Calculated properties

HISS gives low-density a-InGaZnO4 (4.75 g/cm³) with interstitial H (168-atom model no. 3) (remark: a learned potential made the glass; not checked against measurements) a +1/-1 charge-state transition level measured downward from the CBM (each charge at its preferred site, non-hydride configurations excluded at -1) of -0.34 eV and an E_C − ε(+1/-1) with each charge state at its lowest-energy site of -0.27 eV.